{"compound": "cubic Co₃Ni", "space_group": "Pm3̄n", "method": "r2SCAN meta-GGA", "crystallographic density Dx [g/cm³]": 9.02, "formation energy with respect to competing phases [meV atom⁻¹]": 108, "cohesion energy [eV atom⁻¹]": 4.62, "electronic density of states at the Fermi level N(EF) [per eV per atom]": 1.02}
{"compound": "CaSnO3", "space_group": "Pnma", "method": "derived from the study of a defect (r2SCAN, against HSE06's band edges), and from the study of self-trapping (r2SCAN, with the carrier's self-interaction removed)", "reaction energy for replacement of a hole by a proton [eV]": -1.37}
{"compound": "monoclinic La₂SbN", "space_group": "C2/c", "method": "r2SCAN+rVV10", "crystallographic density Dx [g/cm³]": 5.97, "formation energy with respect to competing phases [meV atom⁻¹]": 111, "cohesion energy [eV atom⁻¹]": 5.51}
{"compound": "orthorhombic CoAl₆", "space_group": "Cmcm", "system": "(100)-oriented surface, spin-restricted", "method": "r2SCAN meta-GGA", "work function [eV]": 4.23}
{"compound": "monoclinic RbCa₃FeNb₃O₁₃", "space_group": "P2₁", "method": "r2SCAN meta-GGA", "enthalpy of formation [eV atom⁻¹]": -2.86}
{"compound": "tetragonal Ti₃NbTc₄", "space_group": "I4/mmm", "system": "(114)-oriented surface", "method": "r2SCAN meta-GGA", "work function [eV]": 4.48}
{"compound": "hexagonal V₆MoS₁₄", "space_group": "P6₃/m", "system": "(0001)-oriented surface", "method": "r2SCAN+D4", "surface energy γ [J/m2]": 0.16}
{"compound": "cubic BaSrMgWO₆", "space_group": "F4̄3m", "system": "(111)-oriented surface", "method": "r2SCAN meta-GGA", "surface energy γ [J/m2]": 1.31}